Formula & Symmetry & System & Method & Result \\
\hline
rock-salt YAs & Fm-3m & (110) surface, ending in half a plane of YAs over YAs & DFT-r2SCAN & surface relaxation Δz of the outer Y atoms (relative to the slab center, outward positive) -0.26 Å; surface relaxation Δz of the outer As atoms (relative to the slab center, outward positive) -0.02 Å \\
diantimony tritelluride (Sb2Te3) & P-3m1, no. 164 & (01-13)-oriented surface, Te termination above Sb & r²SCAN+rVV10 & surface relaxation Δz of the outer Te atoms (relative to the slab center, outward positive) -0.09 Å \\
La2MoO6 & I-42m & (101) surface, ending in La over O & DFT-r2SCAN & surface relaxation Δz of the outer La atoms (relative to the slab center, outward positive) -0.46 Å \\
lanthanum silver oxysulfide (LaAgOS) & P4/nmm, no. 129 & (102)-oriented surface, AgO termination above S & DFT-r2SCAN & surface relaxation Δz of the outer Ag atoms (relative to the slab center, outward positive) -0.38 Å; surface relaxation Δz of the outer O atoms (relative to the slab center, outward positive) -0.06 Å \\
B2 ScRh & Pm-3m, no. 221 & (110)-oriented surface, ScRh termination above ScRh & DFT-r2SCAN & surface relaxation Δz of the outer Rh atoms (relative to the slab center, outward positive) -0.17 Å; surface relaxation Δz of the outer Sc atoms (relative to the slab center, outward positive) 0.05 Å \\
KH2PO2 & C2/c & (110) surface, ending in H over HPO & DFT-r2SCAN & surface relaxation Δz of the outer H atoms (relative to the slab center, outward positive) 0.12 Å \\
gold tin selenide (AuSn3Se2) & I4/mmm, no. 139 & (101)-oriented surface, a half-occupied layer of Sn termination above Se, Sn and Au & r²SCAN+rVV10 & surface relaxation Δz of the outer Sn atoms (relative to the slab center, outward positive) -0.36 Å \\
yttrium platinum antimonide (Y5Pt2Sb) & I4/mcm, no. 140 & (001)-oriented surface, a half-occupied layer of Sb termination above 2 Y & DFT-r2SCAN & surface relaxation Δz of the outer Sb atoms (relative to the slab center, outward positive) -0.24 Å \\